{"compound": "monoclinic HfO2", "space_group": "P2_1/c", "system": "substitutional rhenium on the hafnium site, net magnetization 2 μB (q = +1), 3 μB (q = 0)", "method": "DD-r²SCAN + one-dimensional multiphonon theory with HSE06 coupling", "remark": "a lower electronic state was found; other routes probably dominate; depends on where the coupling is taken; such values missed their lab check badly, and real capture can be far faster", "σn (direct multiphonon, 300 K, q = +1) [cm²]": 2.9e-19}